Relaxed structures from a DFT study of one Au atom on free-standing monolayer 1H-MoS2 with two S vacancies, one in each face and as close as they can be, at 4% biaxial tension

They can include metastable forms and reference structures, such as a clean host or a free molecule. Learned potentials proposed many of the starting structures, and made any amorphous part.

A slab (AuMo27S52, net moment 1 μB), relaxed in r2SCAN+rVV10:
80
Lattice="14.8468 8.5718 0 -14.8468 8.5718 0 0 0 17" pbc="T T F"
S -6.604 5.737 6.747
S 6.605 5.743 6.749
S -4.954 8.59 6.746
S -1.652 8.586 6.749
S 1.646 8.591 6.75
S 4.95 8.601 6.746
S -6.597 11.456 6.75
S 6.596 11.456 6.747
S -1.62 2.805 6.775
S 1.632 2.841 6.769
S -4.941 2.875 6.757
S 4.944 2.885 6.76
S -9.917 5.748 6.757
S -3.294 5.721 6.751
S -0.002 5.711 6.765
S 3.299 5.737 6.75
S 9.919 5.751 6.765
S -11.619 8.619 6.789
S -8.265 8.599 6.752
S 8.265 8.598 6.751
S 11.627 8.605 6.775
S -3.299 11.452 6.75
S -0.007 11.454 6.76
S 3.287 11.464 6.752
S -1.625 14.344 6.769
S 1.593 14.359 6.789
Mo -1.634 0.965 8.327
Mo 1.648 1.032 8.333
Mo -6.599 3.833 8.266
Mo -3.296 3.821 8.28
Mo -0.002 3.8 8.29
Mo 3.299 3.845 8.279
Mo 6.602 3.839 8.269
Mo -11.566 6.7 8.283
Mo -8.255 6.691 8.267
Mo -4.949 6.683 8.264
Mo -1.652 6.681 8.27
Mo 1.651 6.686 8.27
Mo 4.951 6.695 8.265
Mo 8.254 6.696 8.27
Mo 11.574 6.707 8.291
Mo -6.603 9.547 8.265
Mo -3.303 9.542 8.265
Mo -0.004 9.54 8.269
Mo 9.909 9.549 8.28
Mo -9.905 9.555 8.28
Mo 3.297 9.551 8.265
Mo 6.604 9.55 8.264
Mo -4.945 12.405 8.27
Mo -1.661 12.398 8.28
Mo 1.639 12.406 8.28
Mo 4.944 12.41 8.267
Mo -0.051 15.235 8.333
S -4.954 2.883 9.788
S -1.65 2.857 9.815
S 1.66 2.894 9.824
S 4.956 2.891 9.788
S -9.902 5.74 9.786
S -6.602 5.738 9.782
S -3.302 5.734 9.787
S -0.002 5.731 9.789
S 6.602 5.745 9.785
S 9.902 5.742 9.789
S 3.306 5.751 9.789
S -11.563 8.603 9.802
S -8.25 8.596 9.786
S -4.954 8.589 9.78
S -1.655 8.587 9.784
S 1.649 8.593 9.784
S 4.951 8.602 9.78
S 8.249 8.599 9.787
S 11.567 8.606 9.816
S -3.307 11.439 9.789
S -0.007 11.44 9.788
S -6.597 11.453 9.784
S 3.296 11.452 9.786
S 6.596 11.454 9.782
S -1.657 14.293 9.824
S 1.634 14.318 9.802
Au 0.016 0.014 10.254

A slab (AuMo27S52, net moment 1 μB), relaxed in r2SCAN+rVV10:
80
Lattice="14.8468 8.5718 0 -14.8468 8.5718 0 0 0 17" pbc="T T F"
S -3.25 5.925 6.919
S 8.09 8.423 6.919
S -4.731 2.731 7.045
S 1.701 2.855 6.982
S -1.609 3.061 6.97
S 6.555 5.631 6.977
S -9.87 5.698 6.993
S -6.541 5.657 6.988
S 3.314 5.709 6.984
S 0.056 5.786 6.994
S 11.391 8.433 6.97
S -8.213 8.522 6.978
S 4.931 8.547 6.983
S -11.525 8.562 6.969
S -4.937 8.598 6.983
S 1.683 8.597 6.978
S -1.6 8.65 6.977
S -9.886 11.38 6.993
S -6.604 11.386 6.978
S -3.288 11.417 6.984
S 0.048 11.442 6.993
S 3.36 11.422 6.978
S 6.676 11.407 6.988
S -4.983 14.201 6.994
S -1.623 14.241 6.982
S 1.669 14.27 6.969
Mo -2.851 1.646 8.505
Mo -6.498 3.751 8.497
Mo 3.333 3.81 8.509
Mo 0.105 3.887 8.503
Mo -3.176 4.17 8.498
Mo -8.199 6.628 8.5
Mo 4.945 6.633 8.505
Mo 8.17 6.572 8.503
Mo -11.543 6.664 8.501
Mo -4.918 6.707 8.501
Mo 1.693 6.709 8.508
Mo -1.607 6.781 8.503
Mo 9.646 9.236 8.498
Mo -9.854 9.465 8.502
Mo -6.593 9.504 8.503
Mo -3.273 9.543 8.505
Mo 3.319 9.528 8.503
Mo 6.579 9.476 8.5
Mo -13.017 9.586 8.53
Mo 0.049 9.557 8.505
Mo -8.253 12.322 8.505
Mo -4.964 12.321 8.508
Mo -1.633 12.351 8.509
Mo 1.722 12.372 8.502
Mo 5.007 12.357 8.5
Mo -3.314 15.107 8.503
Mo 0.036 15.05 8.53
Au -0.568 0.326 9.269
S -4.726 2.727 9.946
S 1.7 2.885 10.05
S 6.556 5.633 10.031
S -9.868 5.696 10.006
S -6.541 5.655 10.009
S 3.317 5.714 10.031
S 0.053 5.786 10.018
S -8.212 8.52 10.026
S 4.934 8.55 10.022
S -11.51 8.556 10.045
S -4.938 8.595 10.022
S -1.6 8.648 10.031
S 1.684 8.599 10.032
S -9.882 11.379 10.021
S -6.606 11.384 10.032
S -3.291 11.412 10.031
S 0.051 11.439 10.021
S 3.362 11.422 10.026
S 6.678 11.407 10.009
S -4.985 14.204 10.018
S -1.649 14.227 10.05
S 1.681 14.26 10.045
S -1.618 3.067 10.057
S -3.252 5.925 10.081
S 8.089 8.425 10.081
S 11.38 8.439 10.057

A slab (AuMo27S52, net moment 1 μB), relaxed in r2SCAN+rVV10:
80
Lattice="14.8468 8.5718 0 -14.8468 8.5718 0 0 0 17" pbc="T T F"
S 1.7 2.886 6.949
S -1.619 3.068 6.941
S -3.253 5.925 6.919
S 8.089 8.425 6.92
S 11.38 8.438 6.942
S 6.557 5.633 6.97
S -9.868 5.696 6.994
S -6.541 5.655 6.991
S 3.318 5.715 6.969
S 0.053 5.786 6.982
S -8.211 8.52 6.974
S 4.934 8.55 6.979
S -11.51 8.556 6.954
S -4.938 8.595 6.979
S -1.601 8.648 6.969
S 1.684 8.599 6.969
S -9.881 11.379 6.978
S -6.605 11.385 6.969
S -3.291 11.412 6.97
S 0.051 11.438 6.979
S 3.362 11.421 6.974
S 6.678 11.407 6.992
S -4.985 14.204 6.982
S -1.649 14.227 6.95
S 1.681 14.26 6.955
S -4.726 2.727 7.053
Au -0.566 0.325 7.725
Mo -2.85 1.645 8.492
Mo -6.498 3.751 8.503
Mo 3.333 3.81 8.49
Mo 0.105 3.886 8.495
Mo -3.177 4.17 8.5
Mo -8.199 6.628 8.5
Mo 4.945 6.633 8.496
Mo 8.171 6.573 8.498
Mo -11.544 6.664 8.499
Mo -4.918 6.707 8.5
Mo 1.693 6.709 8.493
Mo -1.608 6.78 8.497
Mo 9.647 9.237 8.501
Mo -9.854 9.465 8.497
Mo -6.593 9.504 8.497
Mo -3.273 9.543 8.496
Mo 3.319 9.528 8.498
Mo 6.579 9.476 8.501
Mo -13.017 9.586 8.468
Mo 0.049 9.556 8.496
Mo -8.253 12.322 8.496
Mo -4.964 12.322 8.493
Mo -1.633 12.351 8.491
Mo 1.722 12.372 8.498
Mo 5.006 12.356 8.5
Mo -3.313 15.108 8.496
Mo 0.035 15.05 8.47
S -4.731 2.73 9.954
S 1.701 2.854 10.016
S -1.608 3.06 10.028
S 6.555 5.631 10.024
S -9.871 5.698 10.007
S -6.541 5.657 10.012
S 3.314 5.709 10.017
S 0.056 5.784 10.005
S 11.392 8.434 10.029
S -8.213 8.522 10.022
S 4.931 8.547 10.018
S -11.526 8.562 10.03
S -4.938 8.598 10.017
S -1.6 8.649 10.024
S 1.683 8.596 10.023
S -9.886 11.38 10.007
S -6.604 11.387 10.022
S -3.288 11.417 10.017
S 0.048 11.442 10.008
S 3.359 11.422 10.023
S 6.676 11.407 10.012
S -4.982 14.201 10.006
S -1.622 14.241 10.018
S 1.668 14.27 10.031
S -3.25 5.924 10.08
S 8.091 8.423 10.081
